DFT results

ZnIn2SSe3 (P1) was studied in HSE06, where its theoretical electronic band gap equals 2.06 eV.
Within LDA, GaYN₂ (P4̄m2, #115) (ε = +1% along [100], all other strain components zero) is found to have a strain energy of 0.793 meV atom⁻¹ and a uniaxial tensile stress (negative in compression) of 2.341 GPa.
Within HSE06, Sc₂As (P6̄2m, #189) is found to have a volume per atom of 19.9 Å3/atom.
Within N12, InLuS₂ (R3m, #160) is found to have a volume per atom of 23.9 Å3/atom.